- ordered CdS0.5Se0.5 (No. 166): LDA formation energy per atom -0.51 eV per atom
- lithium silver fluoride LiAgF2 (No. 166): r2SCAN (remark: doubtful: it includes the strain energy of another functional's geometry) formation energy per atom -2.13 eV per atom